NiO6PbTl2 (C2), neutral O vacancy (V(O)) (site 2 of 3), 30-site supercell, all Δμ = 0 relative to the elemental phases by SOGGA11 (remark: doubtful: it includes the strain energy of another functional's geometry) -> formation energy E_f 1.39 eV
BaPd3Ga4 (P4/mmm), Al substituting for Ga, 1 in 16 by hybrid DFT (HSE06) -> density of states N(E) averaged over approximately E_F ± 0.4 eV 0.362 states/eV per atom
NbV4Zr (F-43m), Mo at the vanadium position (Mo(V)), on 1 of 16 sublattice sites by PET-OMat-S (machine-learned potential) -> substitutional energy -0.42 eV
AuGaNi2 (Pmma) by hybrid DFT (HSE06) -> theoretical electronic band gap 0.00 eV